Formula; Space group; System; Theory; Remark; Result
isolated Cd⁰–Ir⁰ atom pair; -; lowest electronic state found, relative to the separated-atom limit; scalar-relativistic LDA; not checked against measurements; "pair potential V(r) at r = 0.4 Å 8160.0 eV; pair potential V(r) at r = 0.45 Å 5652.8 eV; pair potential V(r) at r = 0.5 Å 4036.2 eV; pair potential V(r) at r = 0.6 Å 2207.8 eV; pair potential V(r) at r = 0.7 Å 1263.5 eV; pair potential V(r) at r = 0.8 Å 738.0 eV"
homogeneous gas reaction in which RhCl3 and Si2H6 swap ligands to yield RhHCl2 and SiH3SiH2Cl; -; -; CCSD(T)//ωB97X-D3(BJ); "not checked against measurements; a ground state's spin is unsure; a large T1 diagnostic"; enthalpy change of the reaction at 298 K -102.7 kJ/mol
(110)-oriented SrTiO3/LaAlO3 perovskite superlattice; -; 2/2 periodicity in cation planes, stress-free P2/m structure, pseudocubic frame with a ≤ b; r²SCAN+rVV10; not checked against measurements; "unit-cell edge length a 3.835 Å; length of lattice vector b 3.838 Å; lattice constant c 3.846 Å; Vf.u. 56.61 Å³; mean angle subtended at a shared anion by adjacent octahedral cations 171.1 degrees"
SiH2Cl* on Si-terminated IrSi(011) (setting with b < a < c); -; -; r²SCAN+rVV10//rev-vdW-DF2; the same calculation in rev-vdW-DF2 missed its lab check; formation energy taking SiH4(g), HCl(g) and H2(g) as reference states -2.70 eV
the gas-phase ligand exchange Ti(N(CH3)2)4 + BH3 → TiH(N(CH3)2)3 + BH2N(CH3)2; -; -; PW6B95-D3(BJ)//ωB97X-D3(BJ); not checked against measurements; relative enthalpy ΔH of the singlet TS in step 2 of 2 at 298 K (separated reactants as zero) -90.7 kJ/mol
O diffusion along the coherent interface of Rh(111) with Ru(0001); -; coincidence lattice with 1:1 surface cells, θ = 0°, ε(Ru) = -0.6%, -0.6%; GGA-PBEsol; "the same calculation in r2SCAN missed its lab check; an idealized interface"; energy of the segregated solute minus that at its most stable site in bulk Rh -0.25 eV
amorphous InGaZnO4 of low density (5.24 g/cm³); -; "O atom (bonded to 1 In, 2 Ga and 1 Zn; 3.18 Å from the defect) at interstitial H (charge -1; as a hydroxyl; nearest metals Ga at 2.4 Å, Zn at 2.8 Å, In at 2.9 Å, Ga at 3.0 Å and Ga at 3.2 Å)"; r²SCAN; "such values missed their lab check; a learned potential made the glass; it may ionize in a larger cell; metals trap two of the electrons, and in HSE06 such forms are almost never as stable as charge +1; includes a lasting rearrangement of the glass"; "oxygen-17 quadrupolar coupling C_Q -1.73 MHz; ηQ 0.32"
Al5W; P6322; off-center Cl on W's site; PBEsol + defect scattering theory; "not checked against measurements; only the initial slope, as a whole at.% may add far less"; average residual resistivity per at.% over crystal directions, dilute limit 97.0 μΩ cm per at.%
gas-phase reaction Si(CH3)3(N(CH3)2) + B(OH)(OSiH3)2 → Si(CH3)3(OB(OSiH3)2) + HN(CH3)2; -; "second reactant: a molecular model of boron's hydroxyl; surface modeled: silica"; PW6B95-D3(BJ)//ωB97X-D3(BJ); "not checked against measurements; part of the path wasn't followed, so the barrier may be higher"; enthalpy of activation at 298 K (singlet pathway, from separated reactants) 40.0 kJ/mol
CH3CH* dissociation to CH3* + CH* on TaSi2(10-12)-Si; -; -; harmonic transition-state theory on optB88-vdW//rev-vdW-DF2; the same calculation in rev-vdW-DF2 missed its lab check on barriers; "log10 k_fwd (s⁻¹) at 200 °C -4.2; log10 k_fwd (s⁻¹) at 300 °C -1.1; log10 k_fwd (s⁻¹) at 400 °C 1.1; log10 kb (s⁻¹ per site, unit coverages) at 300 °C -5.2"
adsorbed layer of C atoms on Al/Ir-terminated IrAl(110); -; cell cross-section 1.02 nm^2; r²SCAN+rVV10//rev-vdW-DF2; not checked against measurements; "average formation energy per adsorbate at a coverage of 1.0 nm⁻², relative to gas-phase CH4 and H2 2.40 eV; average formation energy per adsorbate at a coverage of 3.9 nm⁻², relative to gas-phase CH4 and H2 2.79 eV; average formation energy per adsorbate at a coverage of 4.9 nm⁻², relative to gas-phase CH4 and H2 2.96 eV; average formation energy per adsorbate at a coverage of 5.9 nm⁻², relative to gas-phase CH4 and H2 3.04 eV"
clean bixbyite In2O3(111); -; reaction InCl3* + en(g) → InCl3(en)* (en = ethylenediamine) at a top In atom (originally bonded to 5 O), 1.78 nm^2 surface supercell; r²SCAN+rVV10; "not checked against measurements; a state may be metastable; the last uptake includes an O atom's return to its site"; reaction energy ΔE for taking up the ligand -2.30 eV